Simulation summary

According to harmonic transition-state theory on rev-vdW-DF2, the reaction Mo(EtCp)* + H* → Mo* + EtCpH* on Mo(110) (EtCpH: 1-ethylcyclopentadiene) (remark: this method missed its lab check on barriers; an adsorbate's ring lies on the surface, and has nearly left its metal; the saddle is only one stage's, and another may be higher; DFT didn't follow the whole path) has a log10(k_f/s⁻¹) at 200 °C, per site at unit coverages of -8.2, a log10(k_f/s⁻¹) at 300 °C, per site at unit coverages of -4.5 and a log10(k_f/s⁻¹) at 400 °C, per site at unit coverages of -1.9. According to rev-vdW-DF2, MoS2 (P63/mmc) (2H polytype, in shear on (0001) along [2-1-10], other stresses relaxed) (remark: not checked against measurements) has an engineering shear strain at peak shear stress of 7.0 %.